Q: What does r²SCAN+SOC give for Pt₂ZnGa₂ intermetallic (No. 164)?
A: The density of states N(E) averaged over approximately E_F ± 0.4 eV is 0.302 states/eV per atom.

Q: What does r²SCAN+D3(BJ)-ATM give for the neutral V_Sc defect (site 1 of 2) in scandium aluminum nitride ScAlN₂ (No. 10) (supercell size: 24 atoms) (remark: doubtful: the moment doesn't fit the electron count, so bands are partly filled on this k-mesh)?
A: The total magnetization of the cell is 2.633 μB and the highest spin moment of any atom is 0.407 μB.

Task: estimate the vdW-DF2 result for the S_O defect (next to 6 Ba) in barium nickel oxide Ba₃NiO₅ (No. 140) (site fraction 1/20).
Answer: density of states N(E) averaged over approximately E_F ± 0.4 eV 0.723 states/eV per atom, spin polarisation in the vicinity of the Fermi level 36.79 %, total magnetization of the cell 8.08 μB and highest spin moment of any atom 1.187 μB

Q: What does r2SCAN give for LaRh3Ga2 (P6/mmm)?
A: The density of states N(E) averaged over approximately E_F ± 0.4 eV is 0.481 states/eV per atom.

Q: What does r2SCAN give for the neutral V_C defect in Sc₂C (discandium carbide) (No. 166) (supercell size: 36 atoms)?
A: The mean radial shift ⟨Δr⟩ of the defect's first neighbours (negative if inward) is 0.101 angstrom and the max. displacement of host atoms is 0.102 angstrom.

Task: estimate the HSE06@PBE result for a (010)-oriented Al₂GaP₂As surface (No. 44) (slab thickness = 7.8 Å).
Answer: valence band maximum below the vacuum level 5.88 eV

Q: What does r2SCAN give for the Rh_Co defect (site 2 of 3) in Co₃Pd₅Ni₂ intermetallic (No. 156) (doped with 11.1% rhodium)?
A: The density of states N(E) averaged over approximately E_F ± 0.4 eV is 1.059 states/eV per atom, the spin polarisation in the vicinity of the Fermi level is -63.43 %, the total magnetization of the cell is 26.67 μB and the highest spin moment of any atom is 2.215 μB.

Task: estimate the MACE-MPA-0 (machine-learned potential) result for a neutral Si vacancy (site 6 of 6) in Sn2Si6C5Ge3 (Pm) (32-atom cell, from the pure elements).
Answer: formation energy E_f 0.58 eV

Task: estimate the OFR2 result for TiO (P-62m).
Answer: density of states N(E) averaged over approximately E_F ± 0.4 eV 0.206 states/eV per atom

Task: estimate the MACE-MPA-0 (machine-learned potential) result for the (10-10) surface of AuAg (P-3m1) (9.9 Å film) (remark: doubtful: the cells may differ in a second way, such as a distortion that only some of them made, so their differences needn't come from the stated change).
Answer: surface energy γ 0.67 J/m²

Task: estimate the optPBE-vdW result for the neutral V_In defect (site 1 of 2) in indium gallium antimonide In₃Ga₅Sb₈ (No. 115) (32-atom supercell, elemental reference states) (remark: doubtful: it includes the strain energy of another functional's geometry).
Answer: formation energy E_f 0.86 eV

Q: What does PBEsol give for the lutetium copper arsenide LuCuAs₂ (No. 129)?
A: The atomic volume is 17.3 Å^3/atom.